The band of the bend of GeH bonded to three Si (2 modes per cell) at the reacting site after the step SnH4(g) → SnH3* + H* (at neighbouring atoms of two dimers in one row (bare Ge and bare Ge)) on bare Si(001) slab with the (2×1) reconstruction (2.4 nm² cell) was studied in GGA-PBEsol (remark: the product may have lower forms), where its mean harmonic wavenumber weighted by IR intensity equals 540 cm-1.